First-principles data

formula, space group, case, theory, remark, work function Φ [eV]
V, -, "(0001) film, thickness of about 11 Å, with substitution of the outermost V by Ti", HSE06, -, 3.14
ZrTi3Ge2, #107, "(100) surface plane, 5.6 Å thick film", r²SCAN+SOC, -, 3.76
NiSn, P63/mmc, "(11-20) surface, 13.7 Å film", HSE06, -, 4.52
Ag2In3, #127, "(100) surface plane, 11.2 Å thick film", mBEEF, doubtful, 4.24
Y3Ir, #62, "(100) surface plane, 7.2 Å thick film", r²SCAN+SOC, -, 3.01
Sr3Pd2As3, #63, "(001) surface plane, 7.9 Å thick film", HSE06, doubtful, 4.14
TiPdSi, Pnma, "(010) surface, 3.7 Å film", r2SCAN, -, 4.48
CaZn, #221, "(101) surface plane, 10.2 Å thick film", LDA, -, 3.25
Ta11W, #65, "(010) surface plane, 13.9 Å thick film", HSE06, -, 4.90
V7Ru, #139, "(100) surface plane, 10.5 Å thick film", HSE12, -, 4.85
WMoIrAg, #51, "(100) surface plane, 8.9 Å thick film", HSEsol, -, 4.96
TaNbAgS4, P3m1, "sheet, 2 layers", rVV10, doubtful, 5.92
Zr6GeSb2, #189, "(10-10) surface plane, 19.5 Å thick film", r2SCAN, -, 3.75
PdCu2, I4/mmm, "(001) surface, 4.5 Å film", vdW-DF-cx, doubtful, 4.25
HfCrP, -, "(001) film, ca. 8 Å thick", r2SCAN, doubtful, 4.04
AuIn8, I4/mmm, "(110) surface, 13.9 Å film", MS-B86bl, -, 4.00
TaMo3C2N2, #187, "(11-20) surface plane, 7.2 Å thick film", PBEsol, -, 4.07
AgMnSe2, P-3m1, "(10-10) surface, 6.5 Å film", optB88-vdW, -, 5.41
SrNiSiN, #129, "(100) surface plane, 7.5 Å thick film", LDA, -, 3.23
V5RuFe4, #123, "(110) surface plane, 8.1 Å thick film", r2SCAN, doubtful, 4.59
YRh2Zn2, #127, "(100) surface plane, 7.2 Å thick film", HSE12, doubtful, 4.20
ScAgGa, #71, "(100) surface plane, 6.7 Å thick film", HISS, -, 4.26
AgCu, #129, "(100) surface plane, 8.5 Å thick film", r²SCAN+SOC, -, 4.26
SrCa2Au3, #123, "(110) surface plane, 5.1 Å thick film", HISS, -, 2.57
CoTi2S4, #12, "(001) surface plane, 5.1 Å thick film", HISS, -, 5.36
Au3Ag2In, #187, "(11-20) surface plane, 8.9 Å thick film", vdW-DF3-opt1, -, 4.68
VTlF2, #166, "(11-20) surface plane, 9.8 Å thick film", r2SCAN, -, 2.95
Hf5RuRh4, -, "(110) film, thickness of about 9 Å, with substitution of the outermost Rh by Cu", HSE06, -, 4.05
Ti3Pd4, #139, "(001) surface plane, 10.2 Å thick film", HSE06, -, 3.46
YAgAl, #189, "(10-10) surface plane, 6.2 Å thick film", r2SCAN, -, 3.01
NbFeGe, Pnma, "(001) surface, 10.5 Å film", HSE03, -, 4.04
CoPt3Ni3, #160, "(11-20) surface plane, 6.6 Å thick film", PBEsol, -, 4.91